| crystal | symmetry | system | expt. | theory | remark | result |
|---|---|---|---|---|---|---|
| CoNi3Si8 | Pmmm | Si-site As (As_Si) (next to 2 Co, 2 Ni and 6 Si), 12.5% As | - | BLYP | - | DOS within ~0.4 eV of EF 0.275 states/eV per atom |
| B3 zinc(II) oxide | - | (110) facet, 11.3 Å film | - | TPSS | doubtful: it includes the strain energy of another functional's geometry | surface energy γ 0.9 J/m2 |
| Si2GeSn | P3m1 | (11-20) facet, 4.1 Å film, hydrogen-capped | - | DFT (r2SCAN) | - | excess energy per unit surface area vs. the bulk and free H2 molecules 0.204 J/m2 |
| Ti3NbCo8 | P-4m2 | - | - | DFT (PBEsol) | - | DOS within ~0.4 eV of EF 1.419 states/eV per atom |
| SnPbAl4O8 | Pm | - | - | revPBE | doubtful: it includes the strain energy of another functional's geometry | formation energy referenced to the Ama2 phases of PbAl2O4 and SnAl2O4 -3.272 meV atom⁻¹ |
| BiSb3Se6 | Cm | - | - | MACE-MPA-0+D3(BJ) (machine-learned potential) | - | V/N 27 Å³/atom |
| B3As2Sb | P3m1 | (11-20) facet, 3.5 Å film | - | DFT (PBEsol) | - | surface energy γ 1.1 J/m2 |
| zinc-blende InSb | F-43m | (110) surface, 18.8 Å film | bulk InSb (ZnS type, F-43m): band gap 0.17 eV (298 K) | PBE+D3(BJ) | - | theoretical energy gap 0.3 eV |